Simulation summary

With r²SCAN+rVV10 shifted to the HSE06 gap, we obtain for tetragonal Ba2MgS2Br2 (I4/mmm, #139) a direct optical absorption onset E_onset at 1 μm⁻¹ of 4.52 eV, a computed absorption onset relative to the band gap of 1.11 eV, a direct optical absorption onset E_onset at 10 μm⁻¹ of 4.99 eV, a direct optical absorption coefficient α at λ = 589 nm of 0.00 per μm and a limiting efficiency of a 0.5-micrometre-thick solar cell based on the direct absorption spectrum of 0.0 %.

With r²SCAN shifted to the HSE06 gap, we obtain for rhombohedral LiYSeS (R3m, #160) a direct optical absorption onset E_onset at 1 μm⁻¹ of 3.78 eV, a computed absorption onset relative to the band gap of 1.12 eV, a direct optical absorption onset E_onset at 10 μm⁻¹ of 3.80 eV, a direct optical absorption coefficient α at λ = 589 nm of 0.00 per μm and a limiting efficiency of a 0.5-micrometre-thick solar cell based on the direct absorption spectrum of 0.2 %.

Calculations on monoclinic Tl4ScBr7 (C2/m, #12) with r²SCAN+rVV10 shifted to the HSE06 gap yield a direct optical absorption onset E_onset at 1 μm⁻¹ of 3.32 eV, a computed absorption onset relative to the band gap of 0.24 eV, a direct optical absorption onset E_onset at 10 μm⁻¹ of 4.14 eV, a direct optical absorption coefficient α at λ = 589 nm of 0.00 per μm and a limiting efficiency of a 0.5-micrometre-thick solar cell based on the direct absorption spectrum of 1.8 %.

Calculations on trigonal Rb3Lu(BO3)2 (P-3m1, #164) with r²SCAN shifted to the HSE06 gap yield a direct optical absorption onset E_onset at 1 μm⁻¹ of 5.26 eV, a computed absorption onset relative to the band gap of 0.92 eV, a direct optical absorption onset E_onset at 10 μm⁻¹ of 7.78 eV, a direct optical absorption coefficient α at λ = 589 nm of 0.00 per μm and a limiting efficiency of a 0.5-micrometre-thick solar cell based on the direct absorption spectrum of 0.0 %.

Calculations on rhombohedral AuTaF6 (R-3, #148) with r²SCAN shifted to the HSE06 gap yield a direct optical absorption onset E_onset at 1 μm⁻¹ of 4.07 eV, a computed absorption onset relative to the band gap of 0.38 eV, a direct optical absorption onset E_onset at 10 μm⁻¹ of 4.38 eV, a direct optical absorption coefficient α at λ = 589 nm of 0.00 per μm and a limiting efficiency of a 0.5-micrometre-thick solar cell based on the direct absorption spectrum of 0.0 %.

With r²SCAN+U shifted to the HSE06 gap, we obtain for monoclinic Li2AlCrO4 (P2/m, #10) a direct optical absorption onset E_onset at 1 μm⁻¹ of 5.68 eV, a computed absorption onset relative to the band gap of 0.35 eV, a direct optical absorption onset E_onset at 10 μm⁻¹ of 5.77 eV, a direct optical absorption coefficient α at λ = 589 nm of 0.00 per μm and a limiting efficiency of a 0.5-micrometre-thick solar cell based on the direct absorption spectrum of 0.0 %.

With r²SCAN+rVV10 shifted to the HSE06 gap, we obtain for monoclinic Cs3HoEr2S6 (C2/m, #12) (remark: 4f levels left out) a direct optical absorption onset E_onset at 1 μm⁻¹ of 3.63 eV, a computed absorption onset relative to the band gap of 0.64 eV, a direct optical absorption onset E_onset at 10 μm⁻¹ of 3.79 eV, a direct optical absorption coefficient α at λ = 589 nm of 0.00 per μm and a limiting efficiency of a 0.5-micrometre-thick solar cell based on the direct absorption spectrum of 0.6 %.

With r²SCAN shifted to the HSE06 gap, we obtain for monoclinic SrP3N6H (P21/c, #14) a direct optical absorption onset E_onset at 1 μm⁻¹ of 5.95 eV, a computed absorption onset relative to the band gap of 0.08 eV, a direct optical absorption onset E_onset at 10 μm⁻¹ of 6.36 eV, a direct optical absorption coefficient α at λ = 589 nm of 0.00 per μm and a limiting efficiency of a 0.5-micrometre-thick solar cell based on the direct absorption spectrum of 0.0 %.